DFT results

compound  space group  method  ΔE_f [eV per atom]
BaNi2Si2N  I4/mmm  MACE-MPA-0 (machine-learned potential)  -0.72